Formula & Space group & System & observed & Method & Remark & Result \\
\hline
TaWSe4 & C2/m & sheet, 2 layers & - & r2SCAN+rVV10 & - & electronic DOS in a window of about ±0.2 eV centered on the Fermi energy 0.488 states/eV per atom \\
hexagonal Fe$_{3}$Ge$_{2}$Hf$_{3}$Pb & P$\bar{6}$2m, No. 189 & - & - & DFT-PBE & - & V/N 16.6 A^3/atom \\
alpha-quartz GeO$_{2}$ & P3$_{1}$21, No. 152 & O-site H (H$_{O}$), 1 in 18 & - & r2SCAN+D3(BJ) & - & total spin moment m$_{s}$ of the cell 1 μ_B; largest local magnetic moment (spin contribution) 0.116 μ_B \\
SiO2 & Cc & (010) surface, 4.3 Å film & bulk SiO2 (phase not stated): band gap = 9.0 eV (indirect) & HSE06@PBE & - & calculated VBM–CBM gap 7.41 eV \\
AlGa & - & (10-10) film, about 8 Å thick ({211} on the underlying cubic axes), with In for the outermost Al & - & DFT-PBEsol & doubtful & electronic DOS in a window of about ±0.2 eV centered on the Fermi energy 0.445 states/eV per atom \\
tetragonal Al$_{5}$Cu$_{2}$Ni$_{3}$ & P4/mmm, No. 123 & - & - & DFT-PBE & - & K$_{0}$ 143 GPa \\
HfSnO4 & Cmmm & (100) surface, 10.3 Å film & - & MACE-MPA-0 (machine-learned potential) & - & E$_{surf}$ 0.95 J/m² \\
CoFe & Imma & (001) surface, 7.9 Å film & - & DFT-r2SCAN & - & electronic DOS in a window of about ±0.2 eV centered on the Fermi energy 0.553 states/eV per atom; spin polarization P close to the Fermi level -59.12 %; largest local magnetic moment (spin contribution) 3.066 μ_B \\
rock-salt PbSe & - & - & formation enthalpy = -100 kJ/mol, or -0.5182 eV/atom (clausthalite, 298.15 K) & PET-OMat-S (machine-learned potential) & - & formation enthalpy -0.57 eV atom⁻¹ \\
trigonal GeSiSn & P$\bar{3}$m1, No. 164 & - & - & DFT-PBE & - & electronic DOS in a window of about ±0.4 eV centered on the Fermi energy 0.071 states/eV per atom \\
monoclinic Ca$_{3}$MnO$_{4}$ & C2/m, No. 12 & (010) surface, 8.3 Å film & - & rigid-ion Morse (force field) & - & E$_{surf}$ 1.48 J/m² \\
monoclinic GeSi$_{11}$ & Cm, No. 8 & - & - & MS2 & - & calculated largest eigenvalue gap in the neighborhood of the Fermi level 1.068 eV; calculated gap between the highest occupied and lowest unoccupied levels 1.068 eV \\